## Sr₂Cu₃O₅ (Cmmm, orthorhombic), uniaxial [100] strain of -1.6%
HSE06 hybrid DFT results
atomic volume: 13.3 Å3/atom

## Ag3AuO6 (P1)
PBEsol+D3(BJ) results
remark: doubtful: it includes the strain energy of another functional's geometry
ΔEf: -0.07 eV/atom

## MnRh₂TeO₈ (P2/m, monoclinic)
GGA-PBEsol results
remark: doubtful
atomic volume: 10.5 Å3/atom

## LaSnSbO₆ (P3̄1m, trigonal)
MACE-MPA-0 (machine-learned potential) results
transverse acoustic velocity vT in polycrystalline form: 2.755 km/s
elastic Debye temperature θD: 372.9 K

## C₄H₂₀B₄Br₂N₂O₆ (P1̄, triclinic), under 3 GPa
r2SCAN+D3(BJ)-ATM+SOC results
atomic volume: 8.3 Å3/atom

## Mn2SbBi (R-3m), on the lattice of Sc2SbBi
GGA-PBEsol results
total magnetic moment per atom: 2.00 μ_B/atom

## BaSr₂Lu₂O₆ (I4/mmm, tetragonal)
HSE06 hybrid DFT results
theoretical E_gap: 3.90 eV

## Ti₂Zr₂O (P4/mmm, tetragonal), with the lattice vectors of Hf₂Zr₂O
BEEF-vdW results
DOS within ~0.2 eV of EF: 1.023 states/eV per atom
VRH shear modulus G: 51.01 GPa
Young's modulus (Voigt–Reuss–Hill average): 127.5 GPa
stiffness matrix element C11: 162.0 GPa
stiffness matrix element C12: 64.79 GPa
stiffness matrix element C13: 61.64 GPa